Co adatom on pseudomorphic 2 ML Ti/Ta(110) by DFT-PBEsol (remark: functionals disagree on its spin; the added element's arrangement is assumed) -> d_min(adatom–Ti) at the lowest-energy adsorption site 2.23 angstrom, z_ad − z_top(clean) at the lowest-energy site 1.53 angstrom, q_Bader at the most stable adsorption site -0.96 e, absolute Hirshfeld spin moment of the adatom at its most stable site 0.00 μ_B
α-cristobalite SiO2(101) with 4.9 single Si-OH groups per nm², reaction O-Fe(C5H5)* + H2S → O-Fe(SH)* + CpH (co-reactant's ligand exchange; following O-H* + FeCp2 → O-Fe(C5H5)* + CpH; the grafted Fe is bonded to one O and one OH of the surface), 1.63 nm² supercell by r²SCAN+rVV10 -> Bader charge of the reacting Fe atom at the transition state 1.29 e, Bader charge of the reacting S atom at the transition state -0.38 e, Bader charge of the reacting H atom at the transition state 0.24 e